First-principles data

cubic MnSb3 (Im-3, No. 204) by r2SCAN meta-GGA → density 6.26 g/cm³, energy above competing phases 55 meV/atom, cohesive energy 2.78 eV/atom, states at Fermi level 0.36 per eV per atom
rhombohedral HgGa4P4Se (R3m, No. 160) by r2SCAN meta-GGA → density 5.22 g/cm³, energy above competing phases 29 meV/atom, cohesive energy 3.23 eV/atom
Sr2AlNbO6 (Fm-3m) by r2SCAN+rVV10 → density 5.54 g/cm³, cohesive energy 6.52 eV/atom
orthorhombic ThCu5In (Pnma, No. 62) by r2SCAN meta-GGA → density 10.01 g/cm³, energy above competing phases -49 meV/atom, cohesive energy 4.20 eV/atom, states at Fermi level 0.36 per eV per atom